{"compound": "F_ad on Cu(111)", "method": "RPBE//rev-vdW-DF2", "remark": "the same calculation in rev-vdW-DF2 missed its lab check", "adsorption energy ΔE_ads (exothermic negative) [eV]": -3.51, "formation energy with HF(g) and H2(g) as reference states [eV]": 0.18}
{"compound": "pyridine adsorbed on bare rutile SnO2(110)", "system": "adsorbed without dissociation, 0.78/nm²", "method": "HSE06-D3//r²SCAN+rVV10", "remark": "depends on the slab's thickness", "adsorbate binding energy Eb (more negative = stronger binding) [eV]": -2.07}
{"compound": "aniline adsorbed on aminated monoclinic HfO2(001), with 3.8 bridging NH2 and 3.8 bridging OH per nm²", "system": "adsorbed without dissociation, 0.95/nm²", "method": "RPA+rSE@PBEsol//r²SCAN+rVV10", "remark": "not checked against measurements; the surface is metastable, as it has a lower form", "adsorbate binding energy Eb (more negative = stronger binding) [eV]": -1.02}
{"compound": "SiMe2Cl2 adsorbed on bare anatase TiO2(101)", "system": "adsorbed without dissociation, 0.86/nm²", "method": "rev-vdW-DF2//r²SCAN+rVV10", "remark": "not checked against measurements; at best metastable, as a reacted form is lower in r2SCAN+rVV10", "adsorbate binding energy Eb (more negative = stronger binding) [eV]": -0.69}
{"compound": "SiCl4 on the AlN(10-10) surface, terminated by F on the outermost Al and H on the outermost N, one per atom", "system": "adsorbed without dissociation, 1.08/nm²", "method": "r²SCAN+rVV10", "remark": "not checked against measurements", "adsorbate binding energy Eb (more negative = stronger binding) [eV]": -0.47}
{"compound": "EtI adsorbed on bare Ru(0001)", "system": "coverage 0.99 per nm², intact", "method": "vdW-DF2", "remark": "the same calculation in r2SCAN+rVV10 missed its lab check; at best metastable, as a reacted form is lower in r2SCAN+rVV10", "adsorbate binding energy Eb (more negative = stronger binding) [eV]": -0.81}
{"compound": "BCl3 adsorbed on amorphous SiO2 with 4.1 F per nm²", "system": "adsorbed without dissociation, 0.69/nm²", "method": "rev-vdW-DF2//r²SCAN+rVV10", "remark": "not checked against measurements; one small patch, and a learned potential made the glass; the surface is metastable, as it has a lower form; at best metastable, as a reacted form is lower in r2SCAN+rVV10", "adsorbate binding energy Eb (more negative = stronger binding) [eV]": -0.41}
{"compound": "acetylacetone (enol) adsorbed on fluorinated monoclinic ZrO2(-111), with 18.0 F per nm²", "system": "adsorbed without dissociation, 0.75/nm²", "method": "rev-vdW-DF2//r²SCAN+rVV10", "remark": "not checked against measurements; the surface is metastable, as it has a lower form; a bond of the surface opens", "adsorbate binding energy Eb (more negative = stronger binding) [eV]": -1.15}
{"compound": "CH3F adsorbed on Si-terminated MnP-type RhSi(011) (axes b < a < c)", "method": "r²SCAN+rVV10//rev-vdW-DF2", "remark": "the same calculation in rev-vdW-DF2 missed its lab check", "adsorption energy ΔE_ads (exothermic negative) [eV]": -0.36, "formation energy E_f with respect to gaseous CH4, HF and H2 [eV]": 0.84}
{"compound": "GaCl3 on clean NiSi(010) (Pnma setting, b the shortest axis)", "system": "adsorbed without dissociation, 0.89/nm²", "method": "rev-vdW-DF2", "remark": "not checked against measurements; may include a relaxation of the slab itself; partly dissociated, with a bond stretched by over 18%; the thin slab distorts; counts from the monomer, though the vapour can be largely dimers; the surface is metastable, as it has a lower form; at best metastable, as a reacted form is lower in r2SCAN+rVV10", "adsorbate binding energy Eb (more negative = stronger binding) [eV]": -2.53}
{"compound": "SiCl3CH3/W(110) adsorption system", "method": "rev-vdW-DF2", "remark": "this method missed its lab check", "adsorption energy ΔE_ads (exothermic negative) [eV]": -0.64, "reaction energy of formation from gaseous CH4, SiH4, HCl and H2 [eV]": -3.02}
{"compound": "Al(Me-amd)(C2H5)2 adsorbed on Al/Sc-terminated Al3Sc(111)", "system": "Me-amd: N,N'-dimethylacetamidinate", "method": "r²SCAN+rVV10//rev-vdW-DF2", "remark": "the same calculation in rev-vdW-DF2 missed its lab check", "adsorption energy ΔE_ads (exothermic negative) [eV]": -1.48, "formation energy (reference phases: Al(s), CH4(g), NH3(g), H2(g)) [eV]": 5.53}
{"compound": "SiH3(NEt2) adsorbed on bare Ge(100), with buckled dimers (p(2×2))", "system": "adsorbed without dissociation, 0.78/nm²", "method": "RPBE-D3//r²SCAN+rVV10", "remark": "the same calculation in r2SCAN+rVV10 missed its lab check", "adsorbate binding energy Eb (more negative = stronger binding) [eV]": -0.92}
{"compound": "H2S adsorbed on Si(111), with one OH on each top Si atom", "system": "coverage 0.87 per nm², intact", "method": "r²SCAN+rVV10", "remark": "not checked against measurements; an idealized termination", "adsorbate binding energy Eb (more negative = stronger binding) [eV]": -0.44}
{"compound": "CO on OH-terminated hexagonal La2O3(0001) with 10.0 OH per square nanometre", "system": "adsorbed without dissociation, 0.83/nm²", "method": "ωB97M-V//r²SCAN+rVV10", "remark": "not checked against measurements; one of several forms of this termination; the surface is metastable, as it has a lower form", "adsorbate binding energy Eb (more negative = stronger binding) [eV]": -0.26}
{"compound": "SiMe3Cl adsorbed on a free monolayer of WSe2", "system": "adsorbed without dissociation, 0.66/nm²", "method": "r²SCAN+rVV10", "remark": "not checked against measurements", "adsorbate binding energy Eb (more negative = stronger binding) [eV]": -0.37}